Q: What does ωB97X-D3(BJ) give for gaseous MoOClBr⁺ (doublet, cation of: bromochlorooxomolybdenum)?
A: The q_Hirshfeld(Mo) is 1.00 e, the q_Hirshfeld(O) is -0.15 e, the q_Hirshfeld(Cl) is 0.04 e, the q_Hirshfeld(Br) is 0.12 e, the spin population (Hirshfeld) of the molybdenum atom is 0.91 and the spin population (Hirshfeld) of the oxygen atom is -0.03.

Task: estimate the r²SCAN result for a Si dangling bond (backed by three N) near the interface of SiO2 on Si3N4 (model 2) (2.3 Å into the amorphous Si3N4 from interface 1) (remark: one site in one model; the same calculation in HSE06 missed its lab check).
Answer: (+1/0) charge transition level above the VBM of amorphous Si3N4 0.67 eV and (0/-1) charge transition level above the VBM of amorphous Si3N4 2.12 eV

Q: What does rev-vdW-DF2//r2SCAN+rVV10 give for the etch step *Hf + *OH + HCl(g) → *Hf-Cl + H2O(g) (HCl turning OH into H2O; once the site has reacted with 1 HCl) on bare a-HfO2 slab (surface unit cell of 1.19 nm²) (remark: not checked against measurements; one patch of a glass that a learned potential made)?
A: The binding energy of the reactant on the surface before reaction (negative if bound) is -0.38 eV, the ΔE_rxn (separated reactants → separated products) is 0.17 eV, the energy change from the separated reactants to the products as adsorbed, desorption not included is -0.13 eV and the energy to desorb the gaseous product is 0.30 eV.

Q: What does r²SCAN give for a peroxide defect formed by hole self-trapping (charge state +2) in a-InGaZnO4 (cooling rate 270 K/ps) (on atoms within a few Å of an O site at the top of the valence band, originally bonded to Ga at 1.82 Å, Zn at 1.86 Å, In at 2.24 Å, Fermi level at the conduction band minimum, against the perfect film) (remark: a learned potential made the glass; not checked against measurements, and a related check on crystals missed; one site in one model; the holes would rather be in the valence band)?
A: The energy required to form the defect in charge state +2 is 3.46 eV.